First-principles data

formula, theory, remark, "segregation energy from the Ir lattice interior, most stable bulk site as reference (negative = stable segregation) [eV]"
N diffusion along the Σ11 (113)[1-10] symmetric tilt grain boundary in fcc Ir, PBEsol, the same calculation in r2SCAN missed its lab check, -0.61